First-principles data

Ni$_3$Ge$_2$ (Pmma) was studied in r2SCAN meta-GGA, where its bulk modulus K equals 176 GPa. Within r²SCAN+rVV10, Ag$_2$SiTe$_3$ (Cc) is found to have a bulk modulus K of 34 GPa. Within r²SCAN+rVV10, LaBi2 (Cmce) is found to have a bulk modulus K of 54 GPa. Within r2SCAN meta-GGA, Mg$_2$Hf(CN$_2$)N$_2$ (P-3m1) is found to have a bulk modulus K of 160 GPa.